According to DFT (r2SCAN), LaNiSi2 (space group No. 166) has a formation enthalpy of -0.8 eV/atom. At the DFT (r2SCAN) level, Cr3MnPt12 (space group No. 123) shows a formation enthalpy of -0.4 eV/atom.